compound & symmetry & case & theory & remark & result \\
\hline
wurtzite gallium nitride & P6$_{3}$mc & Be$_{i}$-Li$_{Ga}$ complex, charge +1, spin 1/2, about Cs symmetry, nucleus: Be with 3 N at 1.62 to 1.75 Å and 1 Li at 1.93 Å, part of the defect, 3.0 Å from the atom with the most spin & PBEsol on HSE06 geometries & - & isotropic hyperfine coupling constant for ⁹Be 0.16 MHz; dipolar hyperfine coupling constant T of ⁹Be (A∥ = a$_{iso}$ + 2T) -0.16 MHz; C$_{Q}$(⁹Be) 2.06 MHz; net spin within the atom's Voronoi cell -0.002 electrons \\
Rh(PF3) adsorbed on Al/Rh-terminated RhAl(110) precovered with 7.9 P per nm² & - & 1.01 nm² cell & optB88-vdW//rev-vdW-DF2 & the same calculation in rev-vdW-DF2 missed its lab check on clean surfaces; the surface itself rearranges; the layer rearranges into a lower form than its reference; the search may have missed a lower arrangement of the layer & formation energy (reference phases: Rh(s), HF(g), PH$_{3}$(g), H$_{2}$(g)) -2.74 eV; adsorption energy relative to that on the clean surface (positive = destabilized) -0.35 eV \\
amorphous phase of In-Ga-Zn-O with 3:2:1 cation stoichiometry & - & H atom (of a hydroxyl; nearest O at 0.980 and 1.83 Å; its O has Zn at 2.00 Å (which has 4 O), In at 2.26 Å (5 O), In at 2.34 Å (6 O)) at interstitial H (charge -1; as a hydroxyl; nearest metals In at 2.4 Å, Zn at 2.4 Å, In at 2.5 Å, Ga at 2.6 Å and In at 3.1 Å) & HSE06 on r2SCAN geometries & such values missed their lab check, which had only other elements; a learned potential made the glass; metals trap two of the electrons, and in HSE06 such forms are almost never as stable as charge +1 & ²H quadrupolar coupling constant (C_Q) 0.251 MHz; EFG tensor asymmetry 0.04 \\
prereaction complex for the ligand exchange WH$_{3}$Br$_{2}$(g) + BH$_{3}$(g) → WH$_{4}$Br(g) + BH$_{2}$Br(g) & - & spin doublet & ωB97X-D3(BJ) & - & MBO of the extra H–B bond between the two reactants 0.57; total Hirshfeld charge of the reactant 1 fragment 0.07 e; summed atomic spin populations Σρ_spin of the reactant 1 fragment 0.99 \\
subsurface C interstitial in Si-terminated C49-TiSi$_{2}$(021) & - & axes a < c < b, 1.2 C atoms/nm², most stable site 2.37 to 4.73 Å deep & rev-vdW-DF2 & the real surface would probably be partly covered by its own adatoms & maximum relaxation distance of any host atom 0.41 Å; host-lattice distortion energy E$_{dist}$ 0.77 eV \\
first transition state of Si-O bond breaking in the aqueous etching of SiO$_{2}$ by H$_{3}$PO$_{4}$ (modeled with the Si(OH)$_{3}$-OSi(OH)$_{3}$ cluster) & - & 6 further explicit waters, etchant at 1 mol/L, associative path; at this point: Si-O forms & ωB97M-V/SMD//B3LYP-D4 & - & Si-O WBO (bond to leaving group) 0.71; IAO net charge q(Si) of the central atom 1.91 e; leaving-oxygen IAO charge -1.01 e; Wiberg bond order of the Si–O bond being formed 0.21 \\
defect complex of an oxygen vacancy and an added hydrogen atom near the a-La$_{2}$O$_{3}$/a-SiO$_{2}$ heterointerface & - & 2.4 angstroms inside the La$_{2}$O$_{3}$ (amorphous) from interface 1 & HSE06 & one site in one model; a lower electronic state wasn't relaxed; a broken-symmetry spin state; includes a wider rearrangement of the stack; not checked against measurements & dissociation energy for release of a free H atom, E$_{F}$ = E$_{CBM}$ of a-La$_{2}$O$_{3}$ 3.22 eV \\
hydrolytic cleavage of the Si-O linkage of Si(CH$_{2}$CH$_{2}$CF$_{3}$)(OH)$_{2}$-OSiH$_{3}$ by water, assisted by H$_{3}$PO$_{4}$(aq) (cluster model, low-k film or silane monolayer) & - & 3 additional explicit H₂O, etchant at 1 mol L⁻¹, associative reaction path & ωB97M-V/SMD//B3LYP-D4 & this method missed its lab check & E$_{el}$(product complex) − E$_{el}$(separated reactants) -25.4 kJ mol⁻¹ \\
P incorporated interstitially just under the mixed Al–Ru termination of RuAl(110) & - & 1.3 P atoms/nm², lowest-energy site 2.15–4.3 Å below the surface & rev-vdW-DF2 & a host atom moved far off its site; metastable, as a structure with a displaced host atom lies lower & P vibrational frequency (lowest of three modes, frozen lattice) 255 cm⁻¹; middle of three vibrational eigenfrequencies with only the P atom free to move 308 cm⁻¹; vibrational wavenumber of P in the frozen host (highest of its three modes) 499 cm⁻¹ \\
P on Mo's site in amorphous MoN & - & mean over sites & PBEsol on r2SCAN geometries & not checked against measurements; a learned potential made the glass & E$_{sub}$ with μ_P and μ_Mo set to the bulk elements 1.51 eV \\
a shorted capacitor of polar (Pca21) ZrO2 (001) between Ti-ended TiN(111) electrodes & - & 10 cation planes thick, rock-salt TiN strained to fit the film, abrupt single-domain model, polarization counted from cubic fluorite, at the interface that the polarization points away from & r2SCAN+rVV10 & not checked against measurements & areal density of O(film)–Ti(electrode) contacts 22.5 per nm²; shortest distance from a film oxygen atom to an electrode titanium atom 2.08 Å; mean contact distance between the film's oxygen and the electrode's titanium atoms 2.15 Å; areal density of Zr(film)–Ti(electrode) contacts 26.3 per nm²; shortest distance from a film zirconium atom to an electrode titanium atom 2.92 Å; mean contact distance between the film's zirconium and the electrode's titanium atoms 3.46 Å \\
amorphous phase of In-Ga-Zn-O with 1:3:6 cation stoichiometry & - & Ga atom (with a share of the trapped electrons; neighbours O at 1.91, 1.93 and 1.96 Å; nearest metal Zn at 2.55 Å; 1.65 Å from the defect) at an O vacancy with one H 2.5 Å away (charge -1; as H on metal; the missing O was bonded to 1 Ga and 2 Zn; the metals nearest to the vacant site are Zn at 1.3 Å, Ga at 1.7 Å, Ga at 2.8 Å, Zn at 2.9 Å and Zn at 3.4 Å) & HSE06 on r2SCAN geometries & such values missed their lab check; a learned potential made the glass; metals trap two of the electrons, and in HSE06 such forms are almost never as stable as charge +1 & ⁷¹Ga C_Q -26.5 MHz; EFG tensor asymmetry 0.30 \\
conversion of surface-bound NH$_{3}$ to surface-bound NH$_{2}$ and one H adatom on Mo(110) with acac preadsorbed at an areal density of 2.3 nm⁻² & - & 1.75 nm² cell, acac: acetylacetonate & harmonic transition-state theory on rev-vdW-DF2 & this method missed its lab check on clean surfaces' barriers; the layer has a lower arrangement that the search missed; any barrier to entering the layer is left out & log10 of the reactive uptake coefficient at 300 °C, excluding site blocking by the layer -0.4 \\
amorphous In-Ga mixed oxide with a molar In-to-Ga ratio of 1:5 & - & O atom (neighbours Ga at 1.87 Å (which has 5 O), Ga at 1.94 Å (5 O), In at 2.08 Å (5 O)), quenched structure 6, no defects, broadening of 1 eV, energy axis shifted so the ZnO peak matches experiment & LAK with a full core hole on r2SCAN geometries & such values missed their lab check; a learned potential made the glass & leading-edge position of the O K-edge XAS at σ$_{abs}$ = 0.25 Mb 531.82 eV; intensity-weighted mean energy of the O K-edge absorption (528–548 eV) 538.95 eV; location of the 1st of 4 maxima in the O K-edge absorption cross-section 533.7 eV; O K-edge NEXAFS peak energy (2nd peak out of 4) 536.9 eV; E$_{peak}$ (O K-edge absorption, peak 3 of 4) 539.1 eV; location of the 4th of 4 maxima in the O K-edge absorption cross-section 541.2 eV \\
HfO$_{2}$ (amorphous, 6.7 surface F per nm²) & - & C atom (bonded to H and 2 C) of intact adsorbed acetylacetone (enol), at a coverage of 0.84/nm² & r2SCAN ΔSCF on r2SCAN+rVV10 geometries & its lab check passed, but had no case like this; one small patch, and a learned potential made the glass; the surface is metastable, as it has a lower form & C 1s core-level binding energy (CLBE, from the surface's pre-adsorption vacuum level, aligned to one measured peak) 290.98 eV \\
B at the metal/ceramic-type coincidence boundary joining Cu(111) to the Si-terminated (111) face of 3C-SiC & - & areal solute density 1/0.72 nm⁻², commensurate 13:9 surface cells, θ = 13.9°, ε(SiC) = -1.4%, -1.4% & r²SCAN & not checked against measurements; an idealized interface, with no sites tried inside the SiC & segregation energy from interstitial solution in bulk copper to the energetically most favourable site (negative if bound) -0.99 eV \\